Calculated properties

The zirconium-oxygen pair (ZrAl–ON) in wurtzite aluminium nitride in P63mc (Cs-symmetric defect, net charge -1) was studied in HSE06 at r2SCAN's lattice, where its mean separation of the defect's oxygen atom from 2 neighbouring aluminum atoms equals 1.780 Å.